Relaxed structures from a DFT study of the aqueous oxidation of the Ge-Si bond of GeH2(SiH3)-SiH3 (a cluster model of SiGe) by Br2; 3 further explicit waters, one-step oxidation

They can include metastable forms and fragments. Learned potentials proposed many of the starting structures.

The reactants' complex (2 Br, 1 Ge, 14 H, 3 O and 2 Si atoms, singlet), relaxed in B3LYP-D4 in a continuum of water:
22
pbc="F F F"
Si 0.515 -1.181 3.291
Ge -0.568 0.513 1.989
Si 0.773 2.25 1.031
Br -2.5 -0.643 -0.571
Br -4.1 -1.191 -2.368
O -1.064 -0.458 -4.405
O 0.533 0.618 -2.412
O 1.491 -1.343 -0.695
H 1.677 -1.706 2.533
H 0.979 -0.573 4.564
H -0.441 -2.278 3.575
H -1.838 1.06 2.668
H -1.137 -0.321 0.725
H 1.983 1.661 0.411
H 1.172 3.17 2.127
H -0.015 2.992 0.018
H -0.509 -0.085 -3.68
H -1.934 -0.602 -4.003
H 0.868 -0.066 -1.786
H 1.33 1.021 -2.787
H 0.801 -1.877 -0.271
H 1.986 -0.96 0.046

The products' complex (2 Br, 1 Ge, 14 H, 3 O and 2 Si atoms, singlet), relaxed in B3LYP-D4 in a continuum of water:
22
pbc="F F F"
Si -1.624 2.138 0.16
Ge 0.277 1.791 -1.249
Si 1.58 0.047 2.283
Br 2.509 -2.475 -1.001
Br -0.583 2.114 -3.468
O -1.421 -1.313 0.261
O -0.6 -2.107 -1.945
O 0.864 -1.172 1.392
H -2.785 1.419 -0.412
H -1.341 1.654 1.534
H -1.902 3.595 0.192
H 1.375 2.861 -1.133
H 0.879 0.383 -1.29
H 1.739 1.269 1.457
H 2.908 -0.401 2.763
H 0.666 0.316 3.413
H -0.556 -1.238 0.807
H -1.984 -1.993 0.673
H -0.664 -1.409 -2.618
H 0.371 -2.228 -1.782
H -1.125 -1.653 -0.71
H 1.416 -1.598 0.674

A reactant or product on its own (1 Br, 1 Ge, 5 H and 1 Si atoms, singlet), relaxed in B3LYP-D4 in a continuum of water:
8
pbc="F F F"
Si -0.406 0.472 -1.103
Ge 0.294 -0.158 1.093
Br 1.037 -2.425 0.855
H 0.755 0.354 -2.018
H -1.486 -0.448 -1.534
H -0.903 1.871 -1.088
H 1.526 0.578 1.643
H -0.817 -0.245 2.152
